DFT results

| compound | space group | functional | result |
|---|---|---|---|
| Sc3Co2Si2 | Pbcm, no. 57 | r²SCAN | saturation magnetic polarisation Js 0.034 T; spin polarization P at the Fermi energy -4 % |
| La8Sn2Ge | C2/m, no. 12 | r²SCAN | distance between the nearest lanthanum and germanium atoms 3.04 Å; distance between the nearest lanthanum and tin atoms 3.35 Å |
| Pd6Pt5Cu | Cmmm | r²SCAN | distance between the nearest palladium and platinum atoms 2.68 Å; distance between the nearest palladium and copper atoms 2.71 Å; dNN(Pt–Pt) 2.75 Å |
| Y6GeC2Se3 | C2/m, no. 12 | r²SCAN | cell volume per atom 21.8 Å^3/atom |
| Sc3Se2S | Immm, no. 71 | r²SCAN | compression modulus 90 GPa |
| (C3H6O)(Br2) | C2/c | HSE06 | computed band gap Eg 3.63 eV |
| YCu2Sb2O4S2 | I4/mmm | r2SCAN+rVV10 | hyperbolic window width 0.63 eV; interband ε2 averaged over 800–2500 nm 1.3 |
| Y2CoSn2 | C2/m | r²SCAN | largest on-site spin moment (sphere-integrated) 1.40 μB |
| C4H7N8NaO3 | P-1, no. 2 | HSE06 | computed minimum direct band gap 4.73 eV; computed electronic band gap Eg with SOC included 4.62 eV |
| CsTl2CeCl6 | P21/c, no. 14 | r2SCAN+U | Ce 4f orbital occupancy per atom 1.2; occupied Ce 4f band centre relative to the VBM -0.21 eV; Cl 3p orbital occupancy per atom 5.5; occupied Cl 3p band centre relative to the VBM -2.94 eV |
| SrCoNbO5 | C2/c, no. 15 | r2SCAN+U | E_form -2.57 eV per atom |
| C4H8N12O6 | P21/c, no. 14 | r2SCAN+rVV10 shifted to the HSE06 gap | refractive index (589 nm, 53° from c) 1.46; nb(589 nm) 1.96; 589 nm refractive index along an indicatrix axis inclined at 25° to a 2.06 |
| FeTiIrO6 | P-31c | r2SCAN+U | Fe 3d orbital occupancy per atom 5.6; mean energy of the filled iron 3d states measured from the Fermi level -6.91 eV; Ti 3d orbital occupancy per atom 1.9; mean energy of the filled titanium 3d states measured from the Fermi level -4.64 eV; Ir 5d orbital occupancy per atom 6.4; mean energy of the filled iridium 5d states measured from the Fermi level -4.64 eV |
| MoCr5Ir6 | Immm | r²SCAN | Mo-projected spin moment magnitude from a calculation with spin-orbit coupling 0.23 μB |
| Na6CrCl8 | I4/mmm, no. 139 | r2SCAN+U shifted to the HSE06 gap | long-wavelength limit of the optical refractive index n∞ 1.58; electronic part of the relative permittivity (εel) 2.49; n at 589 nm 1.60; long-wavelength refractive-index anisotropy 0.015; optical anisotropy Δn (589 nm) 0.015; νd 46 |
| ordered Ba0.2Sr0.1Ca0.7 | Cmmm, no. 65 | r²SCAN | Fermi-level density of states 0.74 per eV per atom |
| Ca11Mn2N10 | Cm, no. 8 | HSE06 | computed band gap Eg 1.54 eV |
| Sc8CuIn3 | P63mc, no. 186 | r²SCAN | Sc 3d orbital occupancy per atom 1.8; mean energy of the filled scandium 3d states measured from the Fermi level -1.39 eV; Cu 3d orbital occupancy per atom 9.6; mean energy of the filled copper 3d states measured from the Fermi level -3.49 eV; In 5s orbital occupancy per atom 1.3; mean energy of the filled indium 5s states measured from the Fermi level -6.01 eV |
| C11H13BrN2O2 | P21, no. 4 | r2SCAN+rVV10 | computed band gap Eg 3.46 eV |
| Pd4AgZn15 | P4/mmm | r²SCAN | CIE 1976 lightness 86; a* -1; CIELAB b* 6; chroma C* 6 |
| Ca4RhSn8 | Pmm2 | r²SCAN | abs. cross section per particle volume (small sphere in water, 400–700 nm) 22 μm²/μm³; abs. cross section per particle volume (small sphere in water, 700–1350 nm) 3.7 μm²/μm³ |
| Y3Mg7 | C2/m, no. 12 | r²SCAN | real relative permittivity (n² − k²) at 633 nm -5.8; ε″(633 nm) 18 |
| Ta4Mo | I4/mmm | r²SCAN | interband part of Im ε(ω) at a photon energy of 3 eV 18; interband part of Im ε(ω) at a photon energy of 5 eV 16 |
| Ti4SnC2As | P-6m2, no. 187 | r²SCAN | cell volume per atom 14.1 Å^3/atom |